Computed values

## MgMnVF6 (P4_2nm, #102)
r2SCAN+U results
enthalpy of formation: -3.26 eV per atom